SnGeSSe3 [P3m1] | SCAN (remark: doubtful: the gap is so narrow that the bands may be crossed or inverted) | calculated band gap 0.06 eV